Calculated properties

With PBEsol on HSE06 geometries, we obtain for an As dangling bond (backed by two Ga and one As) (charge -1; 1.2 Å into the GaAs from the interface; nearest its centre are As at 0.0 Å, Ga at 2.5 Å and As at 2.5 Å) in a stack of overlayer of Al2O3 on (001)-oriented GaAs terminated by arsenic atoms (remark: atoms' shifts narrowly missed their lab check; one small model of the interface) a change in initial-state As 3d binding energy caused by the defect at one atom 0.0 Å from its centre of -0.98 eV, an initial-state Ga 2p core-level shift (CLS) in binding energy due to the defect for a single atom at 2.5 Å from its centre (lower in value of 2 inequivalent sites there) of -0.45 eV, a defect-induced initial-state Ga 2p binding-energy shift for one atom 2.5 Å from the defect center (higher-valued of 2 site types at that distance) of -0.35 eV, a change in initial-state As 3d binding energy caused by the defect at one atom 2.5 Å from its centre of -0.48 eV, a change in initial-state Al 2p binding energy caused by the defect at one atom 3.0 Å from its centre of -0.32 eV and an initial-state O 1s core-level shift (CLS) in binding energy due to the defect for a single atom at 3.3 Å from its centre (lower in value of 2 inequivalent sites there) of -0.43 eV.